Calculated properties

Within r2SCAN+rVV10, the reaction SiH2Cl2(g) → SiH2Cl* + Cl* (dissociative adsorption; SiH2Cl goes to the Si rest atom and Cl to the Si adatom) at an adatom and the nearest rest atom (bare Si and bare Si) on unpassivated Si(111)-2×2 surface with silicon adatoms (surface supercell of 1.54 nm²) (remark: not checked against measurements) is found to have an adsorption energy before reaction, E(adsorbed) − E(separated) of -0.37 eV and an energy of reaction, from isolated reactants to product of -2.11 eV.
Within rev-vdW-DF2//r2SCAN+rVV10, the reaction O-Hf(C5H5)(OH)2* + H2O → O-Hf(OH)3* + CpH (co-reactant's ligand exchange; following O-H* + HfCp(NMe2)3 → O-Hf(C5H5)(NMe2)2* + HNMe2 and then O-Hf(C5H5)(NMe2)2* + H2O → O-Hf(C5H5)(NMe2)(OH)* + HNMe2 and then O-Hf(C5H5)(NMe2)(OH)* + H2O → O-Hf(C5H5)(OH)2* + HNMe2; the grafted Hf is bonded to one O of the surface) on α-cristobalite SiO2(101) with 4.9 single Si-OH groups per nm² (surface supercell of 1.63 nm²) (remark: not checked against measurements) is found to have an adsorption energy before reaction, E(adsorbed) − E(separated) of -0.70 eV, a reaction energy from separated reactants to separated products of 0.27 eV, an energy change from the separated reactants to the separated products, at the energetically preferred site found of 0.15 eV, a reaction energy from separated reactants to adsorbed products, before desorption of -0.06 eV and a desorption energy E_des (gaseous product) of 0.33 eV.
Within ωB97M-V//r2SCAN+rVV10 with a CCSD(T) cluster correction, the reaction C2H2(g) → C2H2* (addition to dangling bonds; one C atom bonds to the bare site) at a bare Si atom on otherwise hydrogen-covered 4H-SiC(0001) (co-adsorbed H on an adjacent Si, slab supercell with 0.98 nm² surface area per side) (remark: not checked against measurements) is found to have an adsorption energy before reaction, E(adsorbed) − E(separated) of -0.18 eV and an energy of reaction, from isolated reactants to product of -1.19 eV.
Within rev-vdW-DF2//r2SCAN+rVV10, the etch step (*Ge)2SiCl2 + HCl(g) → (*Ge)SiCl3 + *GeH (HCl breaking the Si-Ge back bond; once the site has reacted with 1 HCl) on (100)-oriented Si0.5Ge0.5 with a 2×1 surface whose dimer atoms each carry one Cl (1.22 nm² slab cell, reaction at the Si with starting bonds of 2.05 and 2.07 Å to Cl and 2.40 and 2.41 Å to Ge, of which the 2.41 Å one is cleaved) (remark: not checked against measurements; includes the strain of a crowded layer; one random arrangement of the alloy) is found to have an E_ads = E(surface + reactant) − E(surface) − E(reactant) of -0.16 eV and a reaction energy at the most favourable site found (product relative to separated reactants) of -0.51 eV.